Simulation summary

compound & symmetry & method & stiffness matrix element C11 [GPa] & stiffness matrix element C12 [GPa] & stiffness matrix element C13 [GPa] & stiffness matrix element C22 [GPa] & stiffness matrix element C23 [GPa] & stiffness matrix element C33 [GPa] \\
\hline
Fe8Co2Ga & C2/m & r²SCAN & 246 & 134 & 139 & 244 & 140 & 257 \\